HSE06-D3(BJ) run on SiO₂ (amorphous, surface OH: 4.1 nm⁻²), band of the Si-O stretch of O bonded to Hf and Si (mixed with the antisymmetric Hf-O stretch of O bonded to Hf and Si; the lower in wavenumber of 2 such; one mode per cell) at the reacting site before the step (O)2HfCl2* + H2O → (O)2HfCl(OH)* + HCl (earlier: HfCl4 binds at O-H and loses Cl as HCl, then the grafted group loses Cl as HCl to another O-H), slab model with a cell area of 1.5 nm² (remark: not checked against measurements; one small patch, and a learned potential made the glass) finished: infrared intensity (per cell, field normal to the surface) = 9.1 km/mol
r²SCAN+rVV10 run on single Mg adatom on TiN(111) with 1 ML of O occupying the sites of the next N layer, adsorbed without reacting with the surface (remark: this method missed its lab check; an idealized termination) finished: binding energy against the free atom (positive if bound) = 2.77 eV
DFT-r2SCAN run on Mg at the Σ5 (210)/[001] symmetric tilt GB in body-centred cubic W, one segregated atom for every 0.90 nm² of boundary (remark: only its sign was checked against measurements) finished: Rice-Wang change in the work of separation per solute atom (negative if embrittling) (solute left where the cleavage finds it) = -0.67 eV, change in the work of separation per area (solute left where the cleavage finds it) = -0.12 J/m²
DFT-HSE06 run on MgO (space group Fm-3m), Co on Mg's site, charge 0, spin 3/2, about D2h symmetry, nucleus: Co with 6 O at 2.12 to 2.13 Å, part of the defect and with the most spin (remark: not checked against measurements) finished: quadrupole coupling eQVzz/h of ⁵⁹Co = -118 MHz, field-gradient asymmetry η = 0.43
DFT-HSE06 run on interstitial O near the amorphous Al₂O₃/β-Ga₂O₃(2̄01) interface, 0.7 Å into the β-Ga2O3 from interface 1, bonded to 1 Al + 1 Ga + 1 O at charge +1, bonded to 3 Al at charge -2, Fermi level at the VBM of β-Ga2O3, against O2 molecules (remark: one site in one model; not checked against measurements) finished: formation energy (charge +1) = 0.62 eV, formation energy (charge 0) = 1.90 eV
DFT-PBEsol run on TiSi (space group Pnma), randomly placed Si vacancies, 12.0 per 100 lattice sites, or 24% of the Si sites, begun with parallel moments (remark: the lattice partly rebuilt itself on relaxing; a cell changed shape, which a film might not allow; not fully relaxed; relaxed without spin) finished: density = 4.18 g/cm³, volume change from the perfect crystal with as many sites (uncertain by 0.5 points or more) = -5.4 %
DFT-r2SCAN run on In-Zn-O in the amorphous phase (In:Zn at. ratio 5:1), O atom (bonded to 3 In; to 4 In without the defect; 2.52 Å from the defect) at interstitial H (charge -1; as H on metal; nearest metals In at 1.7 Å, In at 2.5 Å, In at 3.1 Å, In at 3.3 Å and In at 3.4 Å) (remark: such values missed their lab check; a learned potential made the glass; usually not the lowest form at this charge; includes a lasting rearrangement of the glass) finished: quadrupole coupling C_Q of ¹⁷O = 5.25 MHz, field-gradient asymmetry η = 0.66
DFT-r2SCAN run on bulk InP (F-43m) in which 3.12% of the indium sites are occupied by mercury (impurity density 6.1×10²⁰ cm⁻³), periodic impurity array (q = 0), undoped r2SCAN+rVV10 latt. params., w/o SOC (remark: the same calculation in HSE06 missed its lab check) finished: rise of the absorption edge = 0.231 eV, optical effective mass of the holes = 0.516 m_e, unscreened plasma energy = 1.28 eV
DFT-PBEsol run on zinc blende AlN with Li on 12.5% of the cation sites and Si on 25% of the cation sites, stress-free, one quasi-random Al30Si12Li6N48 cell (remark: not checked against measurements) finished: energy relative to the wurtzite phase = 74.0 meV per formula unit
HSE06 on r²SCAN+rVV10 geometries run on ferroelectric ZrO₂ (space group Pca2_1) with aluminum on 12.5% of the cation sites filling contiguous a-normal cation layers in succession and compensated by vacancies on 3.12% of the oxygen sites, mechanically free, Zr₂₈Al₄O₆₂ cell, lowest of the unconstrained pathways found for reversing the polarization of 32 formula units (remark: not checked against measurements; the polar phase is strongly distorted) finished: switching barrier = 39.9 meV per formula unit
r²SCAN+rVV10 run on initially bare CoSi2(111), ending in a Si-Co-Si trilayer, after adsorbing 3.6 Cl per nm², 1.10 nm² cell finished: work function = 5.57 eV, change in work function from the unmodified surface = 0.24 eV
DFT-PBEsol run on polar orthorhombic ZrO₂ (space group Pca2_1) with 3.12% of the cations replaced by Ge and 3.12% by Ce, zero stress, one Zr₃₀GeCeO₆₄ SQS supercell, coherent switching, oxygen moving across the cation planes, Pbcm pathway (remark: the same calculation in r2SCAN+rVV10 missed its lab check; real films switch at far lower fields) finished: intrinsic coercive field from the path's steepest slope (forward) = 14.1 MV/cm, intrinsic coercive field from the path's steepest slope (backward) = 14.4 MV/cm
rev-vdW-DF2 on r²SCAN+rVV10 geometries run on BPSG with an atomic ratio B:P:Si = 3:2:14 (modeled as Si₂₈B₆P₄O₇₅), reaction Si-O + CH3OH → Si-OCH3 + H-O of one molecule with one Si-O bond, at one 1.66 Å bond selected for a low transition-state energy, attacked Si coordinated by 4 O, leaving O by 1 P and 1 Si, Si–O–P angle 123° (remark: not checked against measurements; the glass is a bond-switching model; other bonds change too; includes a lasting rearrangement of the glass) finished: energy of the molecule beside the bond before it reacts (relative to the free gas and the empty glass) = -0.54 eV
HISS run on interstitial H in amorphous In-Ti oxide (In:Ti = 5:1), mean over sites (remark: a learned potential made the glass; not checked against measurements; single trapped electrons weren't searched, and may be lower in hybrids) finished: transition level below conduction band (+1/-1, counting only the hydride at -1) = -0.57 eV
HSE06 on r²SCAN geometries run on amorphous mixed oxide of indium, gallium and zinc in the atomic proportions 3:1:1, In atom (bonded to 5 O; 3.99 Å from the defect) at an O vacancy holding one H (charge -1; as H on metal; the missing O was bonded to 4 In; nearest metals In at 2.2 Å, In at 2.3 Å, In at 2.5 Å, In at 2.6 Å and Ga at 3.5 Å) (remark: such values missed their lab check, which had only other elements; a learned potential made the glass; it may ionize in a larger cell; metals trap two of the electrons, and in HSE06 such forms are almost never as stable as charge +1) finished: quadrupole coupling C_Q of ¹¹⁵In = 178 MHz
G0W0@ωB97X-D3(BJ)//ωB97X-D3(BJ) run on gaseous Ni(OMe)2, name: dimethoxonickel (remark: not checked against measurements) finished: binding energy of occupied level 19 (counted from the highest, with levels of like energy grouped) = 22.0 eV, binding energy of occupied level 20 (counted from the highest, with levels of like energy grouped) = 30.1 eV, binding energy of occupied level 21 (counted from the highest, with levels of like energy grouped) = 30.5 eV
DFT-r2SCAN run on amorphous In-Zn oxide (In:Zn = 1:3), Zn atom (bonded to 4 O; to 5 O without the defect; 2.01 Å from the defect) at an O vacancy with one H 2.4 Å away (charge -1; as H on metal; the missing O was bonded to 1 In and 3 Zn; the metals nearest to the vacant site are In at 1.7 Å, Zn at 1.8 Å, Zn at 2.0 Å, Zn at 2.3 Å and In at 3.3 Å) (remark: such values missed their lab check; a learned potential made the glass; it may ionize in a larger cell; metals trap two of the electrons, and in HSE06 such forms are almost never as stable as charge +1) finished: quadrupole coupling C_Q of ⁶⁷Zn = -18.1 MHz, field-gradient asymmetry η = 0.69
PBEsol ΔSCF on r²SCAN+rVV10 geometries run on hydroxylated monoclinic HfO₂(001) surface (7.6 bridging OH/nm²), surface O atom (bonded to Mo of the adsorbate; 4.3 Å above the adsorbate-free surface's top heavy atom) beside reacted MoF6 (split into F5MoO (with O from the slab, on Hf) and F (on Hf)), coverage 0.95 × 10¹⁴ cm⁻² (remark: its lab check passed, but had no case like this; other products may be lower; less sure, as electrons probably drifted into a level that the hole pulls down) finished: core-level O 1s binding energy (from the vacuum level of the adsorbate-free surface, calibrated to one measured line) = 537.41 eV, core-level O 1s binding-energy shift (relative to the substrate's own line) = 2.01 eV
PBEsol ΔSCF on r²SCAN+rVV10 geometries run on bare GaN(10-10), C atom (in C6H16NSi; bonded to H, 2 C and N; one of 2 alike) of reacted SiH3(NiPr2) (split into C6H16NSi (on Ga and N) and H (on Ga)), coverage 1.01 per nm² (remark: not checked against measurements; other products may be lower) finished: core-level C 1s binding-energy shift (relative to C bonded to H, N and 2 C in gaseous SiH3(NiPr2)) = 0.03 eV
ωB97X-D3(BJ) run on gaseous P(NH2)(OtBu)2⁺, doublet, cation of: aminobis(tert-butoxy)phosphine finished: P-N distance = 1.631 Å, P-O distance (center to ligand) = 1.545 Å, smallest N-P-O angle = 104 degrees, largest N-P-O angle = 109 degrees, O-P-O angle = 113 degrees
r²SCAN ΔSCF on r²SCAN+rVV10 geometries run on bare AlN(10-10), O atom (bonded to H and C; donating an H bond to N) of intact adsorbed hexafluoroacetylacetone (enol), coverage 1.08 per nm² (remark: not checked against measurements; at best metastable, as a reacted form is lower) finished: core-level O 1s binding-energy shift (relative to O bonded to H and C in gaseous Hhfac) = -3.26 eV, initial-state part of the O 1s shift (relative to O bonded to H and C in gaseous Hhfac) = -1.83 eV, final-state (screening) part of the O 1s shift (relative to O bonded to H and C in gaseous Hhfac) = -1.43 eV
HSE06 at r²SCAN's lattice run on 4H-SiC (space group P63mc), Sc on Si's site next to interstitial O, 4H polytype, charge -3, Cs symmetry, atom: the defect's O, with 3 Si and 1 Sc as neighbours finished: single-atom (Einstein) wavenumber (stiffest axis, with all other atoms held) = 671 cm-1
DFT-r2SCAN run on amorphous mixed oxide of indium, gallium and zinc in the atomic proportions 1:3:6, O atom (bonded to 2 Ga and 1 Zn; 3.75 Å from the defect) at an O vacancy holding one H (charge +1; as H on metal; the missing O was bonded to 4 Zn; nearest metals Zn at 2.0 Å, Zn at 2.0 Å, Zn at 2.9 Å, Zn at 2.9 Å and Zn at 3.3 Å) (remark: such values missed their lab check; a learned potential made the glass) finished: quadrupole coupling C_Q of ¹⁷O = 5.17 MHz, field-gradient asymmetry η = 0.30
r²SCAN+rVV10 run on pristine Al(111), band of the skeletal bend at CH bonded to two C (mixed with the bend of CH bonded to two C; the higher in wavenumber of 2 such; one mode per cell) at the reacting site after the step RuCp2 → Ru(C5H5)* + C5H5*, slab model with a cell area of 1.1 nm² (remark: the product may have lower forms) finished: share of the named motion in the band = 50 %